Formula  Symmetry  System  Method  Result
rock-salt VC  Fm$\bar{3}$m, No. 225  -  PET-MAD-S 1.6 (machine-learned potential)  highest zone-centre vibration of the computed cell 601.6 cm⁻¹
ZnAlPSe  R3m, No. 160  +2.4% biaxial strain in the (0001) plane, other dimensions held  rSCAN  calculated band gap 2.34 eV